Simulation summary

F diffusion along the coincidence interface of Rh(111) with TiN(001), surface cell ratio 16:11, misorientation 4.3°, ε1 = 2.4% and ε2 = -0.8% in TiN / r²SCAN (remark: this method missed its lab check; an idealized interface) / segregation energy from its most stable site in bulk Rh (negative if bound): -2.52 eV
interphase-boundary diffusion of Ru along coincidence-matched Rh(111)/O-terminated α-quartz SiO2(0001), surface cell ratio 13:4, misorientation 13.9°, ε1 = -1.5% and ε2 = -1.5% in SiO2 / PBEsol (remark: the same calculation in r2SCAN missed its lab check; an idealized interface; not relaxed in its magnetic state) / segregation energy from its most stable site in bulk Rh (negative if bound): -0.43 eV
H transport along the coincidence interface of Rh(111) with TaN(0001) of WC type, N-terminated, surface cell ratio 16:13, misorientation 13.9°, ε1 = 1.5% and ε2 = 1.5% in TaN / RPBE (remark: the same calculation in r2SCAN missed its lab check; an idealized interface) / segregation energy from its most stable site in bulk Rh (negative if bound): -0.26 eV